Simulation summary

r2SCAN gives a vacancy of O next to a vacancy of O in monoclinic ZrO2 (P21/c) a (4+/3+) CTL above the VBM of 2.45 eV, a (3+/2+) CTL above the VBM of 2.74 eV, a (2+/1+) CTL above the VBM of 3.02 eV, a (1+/0) CTL above the VBM of 3.37 eV, a (0/1-) CTL above the VBM of 3.95 eV and a (1-/2-) CTL above the VBM of 4.16 eV. DD-RSH-CAM predicts that a Zn-on-Ba antisite defect in barium zinc fluoride (Cmc21) has a (0/2-) CTL above the VBM of 8.79 eV and a (0/2-) CTL below the CBM of 2.39 eV. HSE06 predicts that a Ge-on-La substitution neighboring a Hf-on-La substitution in A-type lanthana (remark: the host may rearrange around Ge_La–Hf_La(0); the host may rearrange around Ge_La–Hf_La(-2)) has a (0/2-) CTL above the VBM of 4.35 eV and a (0/2-) CTL below the CBM of 0.95 eV. HSE06 gives a N-on-S substitution in Sr2Zn2O2SeS (P3m1) (remark: further charges may be stable) a (0/1-) CTL above the VBM of 0.79 eV and a (0/1-) CTL below the CBM of 2.31 eV.